Crystal  Symmetry  Theory  Result
cubic GaNiRuSc  F4̄3m, #216  GAM  DOS within ~0.2 eV of E_F 0.325 states/eV per atom; average band velocity magnitude at E_F 3.613 10⁵ m/s; Voigt–Reuss–Hill shear modulus 81.16 GPa; Young's modulus (Voigt–Reuss–Hill average) 204.4 GPa; elastic stiffness constant C11 223.7 GPa; elastic stiffness constant C12 100.2 GPa
hexagonal PtTi₃  P6₃/mmc, #194  HSE06  DOS within ~0.2 eV of E_F 0.602 states/eV per atom
tetragonal Ni₃PtSi₂  P4mm, #99  r2SCAN  formation energy -0.56 eV/atom
monoclinic BiMg₄SbN₆  Cm, #8  r2SCAN  unit-cell parameter a 5.941 Å; cell parameter along the b axis 10.35 Å; lattice constant c 5.449 Å; calculated density 5.077 g/cm³; mean distance to the closest neighbouring atom 2.038 Å; ∠(a, c) of the conventional cell 90.16 degrees